Computed values

[HSE06+D3] C4H7BrClNS2 [Cc], at 1 GPa: a-axis length = 14.57 Å, lattice parameter b = 5.547 Å, lattice parameter c = 11.84 Å, ρ = 2.085 g/cc, mean nearest-neighbour distance = 1.359 Å, minimum first-shell distance around H = 1.085 Å
[DFT-r2SCAN] PbGe3 [P-4m2], +1% biaxial strain in the (110) plane: a-axis length = 4.227 Å, lattice parameter c = 6.135 Å, ρ = 6.441 g/cc, mean nearest-neighbour distance = 2.569 Å, minimum first-shell distance around Ge = 2.524 Å, longest Ge–neighbour distance in the first coordination sphere = 2.705 Å
[DFT-r2SCAN] Sr4GaSi3 [Pmm2]: a-axis length = 4.146 Å, lattice parameter b = 4.790 Å, lattice parameter c = 11.51 Å, ρ = 3.664 g/cc, mean nearest-neighbour distance = 2.908 Å, minimum first-shell distance around Ga = 2.550 Å
[DFT-r2SCAN] ScNiCoGe [F-43m], at 15 GPa: a-axis length = 5.789 Å, ρ = 8.055 g/cc, mean nearest-neighbour distance = 2.506 Å, Ni-site bond length averaged over the 8 nearest neighbours = 2.506 Å
[DFT-r2SCAN] BaCa3Rh6Cu2 [R3m], -3.6% uniaxial strain along [0001]: a-axis length = 5.456 Å, lattice parameter c = 24.61 Å, ρ = 7.869 g/cc, mean nearest-neighbour distance = 2.705 Å, minimum first-shell distance around Rh = 2.550 Å, longest Rh–neighbour distance in the first coordination sphere = 3.163 Å
[DFT-HSE06] BaSrAl4S8 [C222], +1% biaxial strain in the (100) plane: a-axis length = 5.908 Å, lattice parameter b = 10.88 Å, lattice parameter c = 10.96 Å, ρ = 2.777 g/cc, mean nearest-neighbour distance = 2.389 Å, minimum first-shell distance around Sr = 3.163 Å
[DFT-r2SCAN] LiNbIrAl [F-43m]: a-axis length = 6.138 Å, ρ = 9.164 g/cc, mean nearest-neighbour distance = 2.658 Å
[DFT-r2SCAN] TaNb2Ni2Al7 [Cm], -3% uniaxial strain along [010]: a-axis length = 13.59 Å, lattice parameter b = 5.232 Å, lattice parameter c = 4.990 Å, ρ = 6.326 g/cc, mean nearest-neighbour distance = 2.606 Å, minimum first-shell distance around Al = 2.595 Å
[HSE06+D3] GaBiS [C2/m], +1% biaxial strain in the (100) plane: a-axis length = 12.20 Å, lattice parameter b = 3.921 Å, lattice parameter c = 7.600 Å, ρ = 6.111 g/cc, mean nearest-neighbour distance = 2.467 Å, minimum first-shell distance around Bi = 2.694 Å
[DFT-r2SCAN] NiPtTe10 [C2/m], -1% biaxial strain in the (001) plane: a-axis length = 10.30 Å, lattice parameter b = 8.059 Å, lattice parameter c = 9.807 Å, ρ = 7.271 g/cc, mean nearest-neighbour distance = 2.711 Å, minimum first-shell distance around Ni = 2.610 Å
[DFT-r2SCAN] Cu7Cd [Fm-3m]: a-axis length = 7.384 Å, ρ = 9.195 g/cc, mean nearest-neighbour distance = 2.611 Å, minimum first-shell distance around Cd = 2.611 Å, longest Cd–neighbour distance in the first coordination sphere = 2.611 Å
[DFT-PBEsol] Fe3CuPtNi7 [Pmmm]: a-axis length = 3.527 Å, lattice parameter b = 3.554 Å, lattice parameter c = 10.68 Å, ρ = 10.38 g/cc, mean nearest-neighbour distance = 2.463 Å